DFT results

DFT-PBEsol predicts that F interstitial in a Pt(111)/monoclinic HfO$_2$(010)/Pt(111) stack (N = 9.4×10¹³ cm⁻², 1.9 Å from the electrode's outermost plane at interface 1) (remark: one site in one model; not checked against measurements) has an E$_f$(E$_F$,electrode) relative to molecular F$_2$ of -3.15 eV. DFT-PBEsol gives substitutional Al on the Hf site in the TiN(111)/m-HfO$_2$(001)/TiN(111) metal–insulator–metal stack (site in the monoclinic-phase HfO$_2$ film with 6 O bonds, 3.1 Å from the electrode's outermost plane at interface 1, 6.3×10¹³ cm⁻²) (remark: one site in one model; not checked against measurements) a defect formation energy with E$_F$ at the electrode's Fermi level, referenced to bulk fcc Al and hcp Hf of 1.19 eV. LAK gives O interstitial in a TiN(001)-electroded amorphous ZrO$_2$ stack with 5.2 extra O atoms per nm² of area (N = 8.6×10¹³ cm⁻², 1.9 Å from the electrode's outermost plane at interface 1) (remark: one site in one model; not checked against measurements) an E$_f$(E$_F$,electrode) relative to molecular O$_2$ of -0.98 eV. DFT-r2SCAN predicts that Ti replacing Hf in the Ti$_3$AlC(001)/m-HfO$_2$(001)/Ti$_3$AlC(001) MIM stack (interface 1, 3.0 Å from the electrode's outermost plane, site with 6 O neighbours, 7.5×10¹³ per cm²) (remark: one site in one model; not checked against measurements) has a formation energy at the electrode's Fermi level (against hcp Ti and hcp Hf) of 0.83 eV. DFT-r2SCAN gives an O vacancy in an W(110)/monoclinic HfO$_2$(010)/W(110) stack (1.3 Å from the outermost atomic plane of the electrode at interface 2, coordinated by 1 Hf and 3 W, 9.4×10¹³ cm⁻²) (remark: one site in one model; includes a wider rearrangement of the stack; not checked against measurements) an E$_f$(E$_F$,electrode) relative to molecular O$_2$ of 4.60 eV, an E$_{scav}$(O), this site → interstitial in the electrode interior (negative = exothermic) of 4.89 eV and a relocation energy of oxygen from this site to the nearest interface (negative if favorable) of 0.18 eV. DFT-PBEsol gives Al on Mo's site in a stack of amorphous Al2O3 between Mo(110) electrodes (in the electrode's outer plane at interface 1, at a site bonded to 3 Al + 10 Mo, 8.9×10¹³ per cm²) (remark: one site in one model; not checked against measurements) a formation energy at the electrode's Fermi level (against fcc Al and bcc Mo) of -0.60 eV. LAK predicts that O interstitial in a stack of amorphous HfO$_2$ between two TaN(001) electrodes (N = 8.0×10¹³ cm⁻², 1.9 Å from the electrode's outermost plane at interface 2) (remark: one site in one model; includes a wider rearrangement of the stack; not checked against measurements) has an E$_f$(E$_F$,electrode) relative to molecular O$_2$ of -3.71 eV. LAK predicts that substitutional H on the O site in the W(001)/orthorhombic Hf$_{0.5}$Zr$_{0.5}$O$_2$/W(001) stack (1.9 Å from the outermost atomic plane of the electrode at interface 1, coordinated by 2 Hf and 1 W, 7.5×10¹³ cm⁻²) (remark: one site in one model; not checked against measurements) has a defect formation energy for electrons exchanged with the electrode Fermi level, with respect to H$_2$ and O$_2$ molecules of 4.44 eV. DFT-HSE06 gives a Ru vacancy in a stack of amorphous HfO2 between Ru(0001) electrodes (interface 1, first electrode layer from the oxide, 1 hafnium and 9 ruthenium neighbours, N = 10.5×10¹³ cm⁻²) (remark: one site in one model; run without spin; a hybrid's energy for a metal is a doubtful reference; not checked against measurements) a formation energy at the electrode's Fermi level (against hcp Ru) of 1.80 eV. LAK gives an O vacancy in a stack of amorphous SiO2 between Ru(0001) electrodes with 1.1 more O per nm² (10.3 Å from the electrode's outer plane at interface 2, in the amorphous SiO2, at a site bonded to 2 Si, 10.5×10¹³ per cm²) (remark: one site in one model; not checked against measurements) an E$_f$(E$_F$,electrode) relative to molecular O$_2$ of 5.67 eV, an E$_{scav}$(O), this site → interstitial in the electrode interior (negative = exothermic) of 6.53 eV and a relocation energy of oxygen from this site to the nearest interface (negative if favorable) of 2.80 eV. DFT-PBEsol predicts that substitutional N at the O site in orthorhombic Hf$_{0.5}$Zr$_{0.5}$O$_2$ between TiN(111) electrodes with an excess of 5.6 O per nm² (1.3 Å from the outermost atomic plane of the electrode at interface 2, coordinated by 3 Ti and 1 Zr, 6.3×10¹³ cm⁻²) (remark: one site in one model; not checked against measurements) has a defect formation energy for electrons exchanged with the electrode Fermi level, with respect to N$_2$ and O$_2$ molecules of 2.21 eV. DFT-PBEsol gives one H atom replacing O in a Mo(110)/m-HfO$_2$(010)/Mo(110) heterostructure enriched in O by 5.6 atoms/nm² (1.8 Å from the outermost atomic plane of the electrode at interface 1, coordinated by 2 Hf and 1 Mo, 9.4×10¹³ cm⁻²) (remark: one site in one model; not checked against measurements) a defect formation energy for electrons exchanged with the electrode Fermi level, with respect to H$_2$ and O$_2$ molecules of 4.00 eV. LAK predicts that Al on Ti's site in a stack of amorphous HfO2 and amorphous SiO2 between TiN(001) electrodes with 1.7 more O per nm² (in the electrode's outer plane at interface 1 (with the amorphous HfO2), at a site bonded to 5 N + 1 O, 8.6×10¹³ per cm²) (remark: one site in one model; not checked against measurements) has a defect formation energy with E$_F$ at the electrode's Fermi level, referenced to bulk fcc Al and hcp Ti of 1.41 eV.